Computed values

Task: estimate the hybrid DFT (HSE06) result for a germanium–silicon divacancy (v_Ge–v_Si) in zincblende Si₀.₅Ge₀.₅ (an ordered alloy, charge -3, spin 1/2, about C1 symmetry, nucleus: Ge with 3 Si at 2.42 to 2.44 Å, with the most spin) (remark: sensitive to the k-mesh).
Answer: net spin on the atom (in its Voronoi cell) 0.285 electrons, net s spin on the atom (in its PAW sphere) 0.060 electrons, net p spin on the atom (in its PAW sphere) 0.120 electrons and net d spin on the atom (in its PAW sphere) -0.001 electrons

Task: estimate the HSE06 on r2SCAN geometries result for an O atom (bonded to 3 In; 3.12 Å from the defect) at an O vacancy holding two H (charge +2; as one H on metal and a hydroxyl; the missing O was bonded to 4 In; nearest metals In at 2.0 Å, In at 2.3 Å, In at 2.4 Å, In at 2.7 Å and In at 3.6 Å) in amorphous phase of In-Ga-Zn-O with 2:1:1 cation stoichiometry (remark: such values missed their lab check; a learned potential made the glass).
Answer: quadrupole coupling C_Q of ¹⁷O 5.10 MHz

Task: estimate the DFT (PBEsol) result for orthorhombic NiP (Pbca) (r2SCAN structure, axes a < c < b).
Answer: product ρλ of resistivity and mean free path (constant mean free path, along a) 26.1 ×10⁻¹⁶ Ω m², product ρλ of resistivity and mean free path (constant mean free path, along b) 20.5 ×10⁻¹⁶ Ω m², product ρλ of resistivity and mean free path (constant mean free path, along c) 26.0 ×10⁻¹⁶ Ω m² and product ρλ of resistivity and mean free path (constant mean free path, from the conductivity's mean over directions) 23.9 ×10⁻¹⁶ Ω m²

Q: What does RPBE//r2SCAN+rVV10 give for the reaction Zn* + 2 iPrOH(g) → Zn vacancy holding 2 H + Zn(OiPr)2(g) at a top Zn atom (originally bonded to 3 O) on wurtzite-type ZnO(101̄0), clean surface (1.34 nm² cell) (remark: r2SCAN+rVV10 missed its lab check on which materials etch)?
A: The overall reaction energy per atom removed is 0.45 eV.

Q: What does r2SCAN+rVV10//rev-vdW-DF2 give for adsorbed cyclic CH(SiH)CHCHCHCH on the NiSi(111) surface exposing both Ni and Si (remark: the same calculation in rev-vdW-DF2 missed its lab check)?
A: The formation energy (against SiH4(g), CH4(g) and H2(g)) is 4.69 eV.

Q: What does r2SCAN with semicore states give for an O atom (bonded to 3 In and 1 Ga at 1.99 to 2.24 Å) in amorphous In-Ga-Zn oxide (In:Ga:Zn = 10:1:1) (defect-free, quenched sample 3) (remark: such values missed their lab check; a learned potential made the glass)?
A: The quadrupole coupling C_Q of ¹⁷O is 1.79 MHz.

Q: What does ωB97M-V//ωB97X-D3(BJ) give for the gas-phase dissociation ClOF⁻ → ClF + O⁻ (remark: not checked against measurements)?
A: The dissociation energy at 0 K is 3.18 eV.

Task: estimate the ωB97M-V/SMD//B3LYP-D4 with no outer waters result for complex formation in water (HF + [MoO₃F(OH)]²⁻ → [MoO₃F₂(H₂O)]²⁻) (remark: not checked against measurements, and ωB97M-V/SMD's mean absolute error on binding constants is 8.1 log units).
Answer: log10 of the equilibrium constant at 25 °C 5.0 and standard Gibbs energy of reaction at 25 °C -28.5 kJ/mol

Q: What does ωB97M-V//ωB97X-D3(BJ) give for the gas-phase dissociative ionization e⁻ + tBuSH → CH3C(CH2)(CH3)SH + H⁺ + 2 e⁻ (parent molecule: tert-butanethiol) (remark: not checked against measurements)?
A: The thermochemical threshold energy at 0 K is 17.73 eV.

Task: estimate the DFT (PBEsol) result for a manganese interstitial defect (Mnᵢ) in ferroelectric orthorhombic HfO₂ (in the lowest form on its migration path) (remark: depends on the cell's size; not checked against measurements).
Answer: relaxation volume (charge +3, Fermi level at the valence band top) 13.0 Å³ and relaxation volume (charge +3, Fermi level at the conduction band bottom) 18.5 Å³

Q: What does optB88-vdW//rev-vdW-DF2 give for CH3CH2C adsorbed on Co(0001) (remark: the same calculation in rev-vdW-DF2 missed its lab check)?
A: The formation energy (against CH4(g) and H2(g)) is 1.85 eV.

Task: estimate the r2SCAN+rVV10 on rescaled PBEsol geometries result for the (101̄2) surface plane of hexagonal Ru (P6₃/mmc) (unreconstructed, terrace ending in a close pair of planes, vicinal to (10-11), second lowest-energy edge termination in PBEsol, whose least coordinated atom is Ru with 7 neighbours) (remark: not checked against measurements; run without spin, though a magnetic state lies lower).
Answer: surface energy 3.76 J/m2

Task: estimate the RPBE//r2SCAN+rVV10 result for the etch step (*O)SiF3 + PF5(g) → *OPF4 + SiF4(g) (PF5 breaking the last Si-O back bond; once the site has reacted with 1 HF) on SiO₂(0001) (α-quartz, 9.7 geminal SiOH/nm²) (1.44 nm² cell) (remark: not checked against measurements).
Answer: adsorption energy before reaction (negative if bound) 0.59 eV and reaction energy (from the separated reactants to the separated products, at the best site found) 0.20 eV

Task: estimate the r2SCAN+rVV10 result for the TiN/o-Hf₀.₅Zr₀.₅O₂/TiN stack in short circuit ((001)-oriented Pca2_1 film, Ti-terminated (111) electrodes) (8 cation planes thick, ordered alloy, rock-salt TiN strained to fit the film, abrupt single-domain model, polarization counted from cubic fluorite, with 1/6 O added for each outermost cation at its top interface, polarized away from the top interface, at the interface that the polarization points away from) (remark: not checked against measurements; the film became distorted at an interface).
Answer: distance from the film's outermost cations to the electrode's first plane 2.78 Å, buckling of the electrode's first plane 0.16 Å, Bader charge of the nearer half of the electrode 7.13 e/nm², mean Bader charge of the film's outermost O -1.40 e and greatest height of the film's O beyond its outermost cations 1.64 Å

Q: What does PBEsol ΔSCF on r2SCAN+rVV10 geometries give for an F atom (in C4F5; bonded to C; F-C 1.37 Å; one of 4 alike) of reacted hexafluorobutadiene (split into F (on Ir) and C4F5 (on Ir and O)) on Ir(111) surface with a 1/4 ML (2×2) oxygen overlayer in fcc hollow sites (coverage 0.98 per nm²) (remark: its lab check passed, but had no case like this; other products may be lower)?
A: The core-level F 1s binding energy (from the Fermi level, calibrated to one measured line) is 685.24 eV.

Task: estimate the DFT (r2SCAN) result for an O atom (neighbours In at 2.10 Å (which has 5 O), In at 2.11 Å (5 O), In at 2.14 Å (4 O); 2.19 Å from the defect) at an O vacancy holding one H (charge -1; as H on metal; the missing O was bonded to 3 In; nearest metals In at 2.0 Å, In at 2.2 Å, In at 2.3 Å, Ga at 3.2 Å and Zn at 3.6 Å) in amorphous InGaZnO4 of low density (4.75 g/cm³) (remark: not checked against measurements; a learned potential made the glass; it may ionize in a larger cell; metals trap two of the electrons, and in HSE06 such forms are almost never as stable as charge +1; without the cell's charged background, about 0.2 eV higher per unit of positive charge; with the core hole its sign may differ).
Answer: initial-state O 1s binding-energy shift (relative to its element's mean in the defect-free film) -0.71 eV and initial-state O 1s binding-energy shift (relative to the same atom without the defect) -0.44 eV

Task: estimate the HSE06 (partly with r2SCAN force constants) + T-matrix and Boltzmann transport result for a sodium atom occupying a carbon lattice site (Na_C) in 4H-SiC (P6₃mc) (4H polytype, hexagonal (h) C site, charge +3, Na relaxed off the site, like an interstitial beside a vacancy, no free-carrier scattering, 1e20 defects/cm³, averaged over directions) (remark: the same calculation in r2SCAN missed its lab check on dopants that give free carriers; the defect's scattering is probably a little low; from a small supercell, whose images affect the defect strongly).
Answer: reduction of the lattice thermal conductivity at 300 K 72 % and added thermal resistivity at 300 K 5.5 m K/kW

Task: estimate the optB88-vdW//rev-vdW-DF2 result for SiH₃I* dissociation to SiH₂I* + H* on Si-terminated PtSi(011) (cell axes ordered b < a < c) (remark: the same calculation in rev-vdW-DF2 missed its lab check).
Answer: activation barrier from the adsorbed reactant 0.42 eV and energy of the transition state relative to the gas-phase reactant -0.11 eV

Task: estimate the LC-ωPBE-D3(BJ)/SMD//B3LYP-D4 with no outer waters result for the aqueous conversion of [WO(OH)2(H2O)3]⁺ (distorted octahedral, doublet) to [WO(OH)2(H2O)2]⁺ (square pyramidal, doublet) (balanced by liquid water) (remark: not checked against measurements).
Answer: standard Gibbs energy change at 25 °C 7.9 kJ/mol

Q: What does DFT (PBEsol) give for palladium at the Σ9 (221)[11̄0] symmetric tilt grain boundary in fcc copper (one solute atom per 0.77 nm²) (remark: only its sign in r2SCAN was checked against measurements)?
A: The Rice-Wang change in the work of separation per solute atom (negative if embrittling) (solute left where the cleavage finds it) is 0.01 eV.

Q: What does r2SCAN+rVV10 give for ethanethiol adsorbed on bare TiN(100) (1.16 nm² cell)?
A: The shortest distance from the molecule's S to the surface's Ti is 2.68 Å and the net Bader charge of the adsorbed molecule is -0.02 e.

Task: estimate the DD-r2SCAN + one-dimensional multiphonon theory with HSE06 coupling result for interstitial C in β-Si3N4 (P63/m) (net spin 1 μB at charge -3 and 0 μB at charge -4, in a metastable form at charge -3) (remark: one charge is never the lowest (negative U); the same atoms are lower as another defect; an unsure charge correction; the repulsion is overstated; such values missed their lab check badly, and real capture can be far faster).
Answer: direct multiphonon capture cross-section at 300 K (electron capture at charge -3) 1.8e-23 cm²

Task: estimate the r2SCAN+rVV10 result for Mg-doped 180° (010) domain wall (Mg on the Hf site) in the polar orthorhombic Pca2_1 phase of Hf₀.₅Zr₀.₅O₂ (with the tetragonal pattern kept and the polar layers in register, cations ordered in planes that alternate along c, charge -2, defect at (0, 0, 0) of the non-polar parent's cell, one defect per 53 Å² of wall) (remark: not checked against measurements; the wall slides freely from some places; uncorrected for its images' field, which can attract the wall).
Answer: binding energy to the wall (positive if they attract) 0.032 eV

Task: estimate the scalar-relativistic MP2 result for a single gas-phase pair of neutral H and Sr atoms (lowest electronic state found, relative to the separate atoms) (remark: not checked against measurements).
Answer: interaction energy (1.3 Å apart) 3.386 eV, interaction energy (1.4 Å apart) 1.857 eV, interaction energy (1.5 Å apart) 0.729 eV and interaction energy (1.6 Å apart) -0.091 eV